Simulation summary

Formula & Symmetry & System & Theory & Result \\
\hline
Ba$_3$ZrRu$_2$O$_9$ & P6$_3$/mmc & - & PBEsol+DMFT & largest lasting moment of a d shell in the paramagnet 0.979 μB; largest instantaneous moment of a d shell 1.685 μB \\
(11-20)-oriented Ti$_3$WRu$_4$ surface & R-3m & t$_{film}$ = 8.6 Å & DFT-HSE06 & computed band gap 0.00 eV \\